tetragonal GaZn2AgO4 (I-42m), antisite Zn on the Ag sublattice (Zn_Ag), assuming phase equilibrium with the bulk decomposition products by r2SCAN with HSE06 band edges (remark: further charges may be stable) -> E_form at the VBM (q = +1) -1.28 eV, E_form at the VBM (q = 0) 0.34 eV
YZnPO (R-3m), P vacancy, in the growth that favours it most by r2SCAN with HSE06 band edges -> E_form at the VBM (q = +1) 0.67 eV, E_form at the VBM (q = 0) 2.01 eV, E_form at the VBM (q = -2) 4.55 eV, E_form at the VBM (q = -3) 5.96 eV